compound	symmetry	theory	result
tetragonal ordered ZnGe0.5Si0.5As2	I-4, #82	r2SCAN meta-GGA	E_form -0.25 eV atom⁻¹
cubic CsK4Hg3F12	Im-3, #204	r2SCAN meta-GGA	total spin moment (SOC included) 0.31 μB per formula unit
monoclinic ordered Ba0.5Ca0.5LaSe2	P2/m, #10	r²SCAN+rVV10	plasma frequency 3.58 eV; vF,rms 5.64 ×10⁵ m/s; ρλ 22.8 ×10⁻¹⁶ Ω m²; smallest principal plasma frequency 3.34 eV; maximum plasma frequency 3.74 eV; best-axis ρλ 21.6 ×10⁻¹⁶ Ω m²
monoclinic TlAuUTe3	P2_1/m, #11	r²SCAN+rVV10	on-site magnetic moment m_Au -0.03 μ_B; on-site magnetic moment m_U 2.27 μ_B
Na4AgF5	Immm	r2SCAN meta-GGA	electron density-of-states effective mass 0.72 m0; CB effective density of states at room temperature 1.5e+19 cm^-3; gap to the next-higher conduction band 3.13 eV; hole eff. mass 2.1 m0; m*_DOS,h 5.2 m0; effective density of states at the valence band edge at room temperature 3e+20 cm^-3
cubic ScVZn4	F-43m, #216	r2SCAN meta-GGA	optical absorption per unit volume of a small spherical particle in water between 400 and 700 nm 12 μm²/μm³; optical absorption per unit volume of a small spherical particle in water between 700 and 1350 nm 5.1 μm²/μm³
PrCoIrO6	P312	r²SCAN+U	E_form -1.75 eV atom⁻¹
rhombohedral LaRh2Ga	R-3m, #166	r2SCAN meta-GGA	colour parameter L* 81; color coordinate a* -3; b* 1; CIELAB chroma C* 4